{"compound": "hexagonal SrNiPdSi", "space_group": "P-6m2", "method": "DFT-HSE06", "D(E) averaged from about 0.2 eV below to about 0.2 eV above E_F [states/eV per atom]": 0.452}
{"compound": "PdAuCu3", "space_group": "C2/c", "method": "OFR2", "D(E) averaged from about 0.2 eV below to about 0.2 eV above E_F [states/eV per atom]": 0.308}
{"compound": "Pt2Cu3Al5", "space_group": "P4/mmm", "method": "DFT (LDA)", "D(E) averaged from about 0.2 eV below to about 0.2 eV above E_F [states/eV per atom]": 0.277}
{"compound": "Mn2NiIn3", "space_group": "P4/mmm", "system": "+3% biaxial strain in the (110) plane, other dimensions held", "method": "DFT-r2SCAN", "D(E) averaged from about 0.2 eV below to about 0.2 eV above E_F [states/eV per atom]": 0.534, "spin polarization P close to the Fermi level [%]": -41.75, "largest on-site spin moment [μ_B]": 3.694}
{"compound": "orthorhombic Ta4VPd", "space_group": "Amm2", "system": "+3% uniaxial strain along [100]", "method": "DFT-r2SCAN", "D(E) averaged from about 0.2 eV below to about 0.2 eV above E_F [states/eV per atom]": 0.913, "ΔE vs. the undeformed cell [meV per atom]": 7.006, "tension-positive uniaxial stress [GPa]": 4.304}
{"compound": "trigonal Sn2PtTe6", "space_group": "P-3m1", "system": "-1.2% biaxial strain in the (10-10) plane", "method": "SOGGA", "D(E) averaged from about 0.2 eV below to about 0.2 eV above E_F [states/eV per atom]": 0.422}
{"compound": "rhombohedral Mg2IrZnO6", "space_group": "R3", "system": "+1.5% shear strain between [11-20] and [0001]", "method": "optB88-vdW", "D(E) averaged from about 0.2 eV below to about 0.2 eV above E_F [states/eV per atom]": 0.711}
{"compound": "hexagonal Co4RhNi", "space_group": "P-6m2", "method": "DFT (LDA)", "D(E) averaged from about 0.2 eV below to about 0.2 eV above E_F [states/eV per atom]": 1.116, "spin polarization P close to the Fermi level [%]": -13.18, "VRH shear modulus G [GPa]": 125.8, "Young's modulus (Voigt–Reuss–Hill average) [GPa]": 325.5, "C11 [GPa]": 447.1, "C12 [GPa]": 192.9}
{"compound": "B2 TiRu", "method": "WC", "D(E) averaged from about 0.2 eV below to about 0.2 eV above E_F [states/eV per atom]": 0.266, "average band velocity magnitude at E_F [10⁵ m/s]": 6.784}
{"compound": "tetragonal CrW2CN2", "space_group": "I4/mmm", "method": "DFT-r2SCAN", "D(E) averaged from about 0.2 eV below to about 0.2 eV above E_F [states/eV per atom]": 0.608}
{"compound": "Hf2V3Rh", "space_group": "R-3m", "system": "-0.5% biaxial strain in the (0001) plane", "method": "OFR2", "D(E) averaged from about 0.2 eV below to about 0.2 eV above E_F [states/eV per atom]": 0.629}
{"compound": "Sr2Ag2CoO2Se2", "space_group": "I4/mmm", "method": "DFT-PBEsol", "D(E) averaged from about 0.2 eV below to about 0.2 eV above E_F [states/eV per atom]": 0.469, "spin polarization P close to the Fermi level [%]": -85.05, "VRH shear modulus G [GPa]": 33.08, "Young's modulus (Voigt–Reuss–Hill average) [GPa]": 86.80, "C11 [GPa]": 127.1, "C12 [GPa]": 81.54}
{"compound": "monoclinic La4CoAg2", "space_group": "C2/m", "system": "at 6 GPa", "method": "DFT-r2SCAN", "D(E) averaged from about 0.2 eV below to about 0.2 eV above E_F [states/eV per atom]": 0.871}
{"compound": "rhombohedral Mg4Au3Sn", "space_group": "R-3m", "system": "on the lattice of Mg4Au3Ga", "method": "DFT-r2SCAN", "D(E) averaged from about 0.2 eV below to about 0.2 eV above E_F [states/eV per atom]": 0.264}
{"compound": "tetragonal Ga2TeS", "space_group": "P4/mmm", "method": "r2SCAN+SOC", "D(E) averaged from about 0.2 eV below to about 0.2 eV above E_F [states/eV per atom]": 0.328}
{"compound": "tetragonal LaRu2GeSi", "space_group": "I4mm", "system": "+2.25% biaxial strain in the (001) plane", "method": "DFT-PBEsol", "D(E) averaged from about 0.2 eV below to about 0.2 eV above E_F [states/eV per atom]": 0.463, "ΔE vs. the undeformed cell [meV per atom]": 15.34, "average in-plane normal stress (+ tensile, − compressive) [GPa]": 6.194}
{"compound": "monoclinic Ga3AlN2As2", "space_group": "Pm", "method": "vdW-DF-cx", "D(E) averaged from about 0.2 eV below to about 0.2 eV above E_F [states/eV per atom]": 0.031}
{"compound": "tetragonal NpRh2Ge2", "space_group": "I4/mmm", "system": "+0.5% biaxial strain in the (110) plane", "method": "AM05", "D(E) averaged from about 0.2 eV below to about 0.2 eV above E_F [states/eV per atom]": 2.112, "spin polarization P close to the Fermi level [%]": 78.52, "largest on-site spin moment [μ_B]": 3.731}
{"compound": "orthorhombic PtPd3Ni2Si3", "space_group": "Amm2", "method": "vdW-DF2", "D(E) averaged from about 0.2 eV below to about 0.2 eV above E_F [states/eV per atom]": 0.239}
{"compound": "orthorhombic CdRuGa", "space_group": "Cmcm", "method": "mBEEF", "D(E) averaged from about 0.2 eV below to about 0.2 eV above E_F [states/eV per atom]": 0.354}
{"compound": "Mg3Ni3P4", "space_group": "P-43m", "method": "DFT-PBEsol", "D(E) averaged from about 0.2 eV below to about 0.2 eV above E_F [states/eV per atom]": 0.384}
{"compound": "tetragonal Co2Pd2Cu", "space_group": "I4mm", "method": "HISS", "D(E) averaged from about 0.2 eV below to about 0.2 eV above E_F [states/eV per atom]": 0.336, "spin polarization P close to the Fermi level [%]": -36.52, "largest on-site spin moment [μ_B]": 2.085}
{"compound": "tetragonal FeAgO4", "space_group": "I-4", "method": "r2SCAN+rVV10", "D(E) averaged from about 0.2 eV below to about 0.2 eV above E_F [states/eV per atom]": 0.351, "spin polarization P close to the Fermi level [%]": 62.20, "largest on-site spin moment [μ_B]": 1.099}
{"compound": "orthorhombic AgSbTe2", "space_group": "Cmmm", "method": "WC", "D(E) averaged from about 0.2 eV below to about 0.2 eV above E_F [states/eV per atom]": 0.406, "average band velocity magnitude at E_F [10⁵ m/s]": 7.853, "energy relative to the Amm2 phase [meV per atom]": 15.49}
{"compound": "tetragonal SrIrNiBiSb", "space_group": "P4/nmm", "method": "DFT (LDA)", "D(E) averaged from about 0.2 eV below to about 0.2 eV above E_F [states/eV per atom]": 0.736}
{"compound": "Cs4TlBi3", "space_group": "Pmm2", "method": "SG4", "D(E) averaged from about 0.2 eV below to about 0.2 eV above E_F [states/eV per atom]": 0.348}
{"compound": "Ti6InSn", "space_group": "Pm-3", "method": "DFT-PBEsol", "D(E) averaged from about 0.2 eV below to about 0.2 eV above E_F [states/eV per atom]": 1.511}
{"compound": "tetragonal EuNiSn3", "space_group": "I4mm", "method": "DFT-PBEsol", "D(E) averaged from about 0.2 eV below to about 0.2 eV above E_F [states/eV per atom]": 0.585, "spin polarization P close to the Fermi level [%]": 42.24, "largest on-site spin moment [μ_B]": 6.566}
{"compound": "HfNiSi3", "space_group": "P2/m", "system": "+1.6% biaxial strain in the (100) plane", "method": "DFT (LDA)", "D(E) averaged from about 0.2 eV below to about 0.2 eV above E_F [states/eV per atom]": 0.205}
{"compound": "Ta3W2Nb3", "space_group": "Imm2", "system": "at 4 GPa", "method": "DFT-PBEsol", "D(E) averaged from about 0.2 eV below to about 0.2 eV above E_F [states/eV per atom]": 1.008}
{"compound": "cubic Zr2FeRh", "space_group": "Fm-3m", "method": "DFT-PBEsol", "D(E) averaged from about 0.2 eV below to about 0.2 eV above E_F [states/eV per atom]": 0.744, "average band velocity magnitude at E_F [10⁵ m/s]": 3.927, "spin polarization P close to the Fermi level [%]": 18.24, "largest on-site spin moment [μ_B]": 1.063, "energy relative to the Cmmm phase [meV per atom]": 20.24}
{"compound": "tetragonal Cr3CoAl4", "space_group": "P4/mmm", "method": "WC", "D(E) averaged from about 0.2 eV below to about 0.2 eV above E_F [states/eV per atom]": 0.529, "spin polarization P close to the Fermi level [%]": -20.90, "largest on-site spin moment [μ_B]": 2.539}